First-principles data

PET-OMAD-S (machine-learned potential) gives rhombohedral AlN (space group R3m, #160) an enthalpy of formation of -1.48 eV per atom. Experiment gives AlN (P63mc) a formation enthalpy of -76.1 kcal/mol (298 K, dissociation pressure).

SevenNet-0 (machine-learned potential) gives Hf2ZrIr6Pt3 (space group C2/m) a compression modulus of 259 GPa.

DFT-PBEsol gives SnHg2MgTe4 (space group I-4) (remark: doubtful: the cell is unstable against strain in DFT) a single-crystal elastic constant C11 of 41.35 GPa, a single-crystal elastic constant C12 of 32.64 GPa, a single-crystal elastic constant C13 of 32.71 GPa, a single-crystal elastic constant C33 of 41.42 GPa and a single-crystal elastic constant C44 of -12.64 GPa.

DFT (LDA) gives TiPS (space group P4/nmm) a density of electronic states g(E) within roughly 0.2 eV on either side of the Fermi level of 0.495 states/eV per atom.

r2SCAN-L predicts that rhombohedral Y$_2$AsTe (space group R$\bar{3}$m, #166) (at the lattice parameters of Y$_2$PTe) has a density of electronic states g(E) within roughly 0.2 eV on either side of the Fermi level of 0.368 states/eV per atom and a Fermi velocity averaged over the Fermi surface of 6.215 10⁵ m/s.

PET-OMAD-S (machine-learned potential) gives cubic Be$_3$ZnTe$_4$ (space group P$\bar{4}$3m, #215) a cell volume per atom of 23.6 Å^3/atom.

PET-MAD-S 1.6 (machine-learned potential) gives ZrNb2Pd3Zn6 (space group Imm2) an enthalpy of formation of -0.30 eV per atom.

rVV10 predicts that 2H-VTe$_2$ (space group P6$_3$/mmc, #194) has a min. optical phonon freq. at Γ (imag. as negative) of 21.27 cm-1.